DFT results

1. Ga2PAs [Pmn2_1, no. 31], (100) face, 4.0 Å film: DFT-PBE average nearest-neighbour interatomic distance 2.343 angstrom, geometric slab thickness excluding atomic radii 2.572 angstrom, minimum interatomic distance 2.308 angstrom
2. hexagonal InGaO3 [P63/mmc], (10-10) surface, 8.6 Å film: DFT-PBEsol average nearest-neighbour interatomic distance 1.966 angstrom, geometric slab thickness excluding atomic radii 7.830 angstrom, minimum interatomic distance 1.827 angstrom
3. C54-TiSi2, (100) face, 7.1 Å film: DFT-PBEsol average nearest-neighbour interatomic distance 2.457 angstrom, geometric slab thickness excluding atomic radii 5.894 angstrom, minimum interatomic distance 2.403 angstrom
4. scandium aluminum phosphide (ScAl2P3) [P-6m2, no. 187], (11-20) face, 7.2 Å film: DFT-PBEsol average nearest-neighbour interatomic distance 2.420 angstrom, geometric slab thickness excluding atomic radii 6.418 angstrom, minimum interatomic distance 2.373 angstrom
5. barium titanium niobium sulfide (Ba2TiNbS6) [P-3m1, no. 164], (10-10) face, 11.7 Å film: DFT-PBEsol average nearest-neighbour interatomic distance 2.552 angstrom, geometric slab thickness excluding atomic radii 9.861 angstrom, minimum interatomic distance 2.375 angstrom
6. Pb4SnSe5 [I4/mmm], (100) surface, 6.4 Å film: DFT-PBEsol average nearest-neighbour interatomic distance 2.846 angstrom, geometric slab thickness excluding atomic radii 4.218 angstrom, minimum interatomic distance 2.727 angstrom
7. RuPdGeSi [P2_1, no. 4], (100) face, 9.6 Å film: DFT-r2SCAN average nearest-neighbour interatomic distance 2.462 angstrom, geometric slab thickness excluding atomic radii 8.298 angstrom, minimum interatomic distance 2.361 angstrom
8. RuCuAl4 [P4/mmm], (101) surface, 13.4 Å film: DFT-PBEsol average nearest-neighbour interatomic distance 2.470 angstrom, geometric slab thickness excluding atomic radii 11.36 angstrom, minimum interatomic distance 2.407 angstrom